When tetragonal AlH₅Na₂ (space group No. 123) (+3.6% biaxial strain in the (110) plane, other dimensions held) is calculated with HSE06 hybrid DFT, the avg. NN distance r_NN is 1.952 Å, the minimum distance from H to its nearest neighbors is 1.729 Å and the distance from H to its farthest first-shell neighbor is 1.758 Å. When Sr2CoVO6 (space group Fm-3m) is calculated with HSE06 hybrid DFT, the computed minimum direct band gap is 2.633 eV.